First-principles data

Ti8C5 (R-3m)
functional: anisotropic Eliashberg theory in r2SCAN
superconducting transition temperature from anisotropic Eliashberg theory with the r2SCAN functional: 0.0 K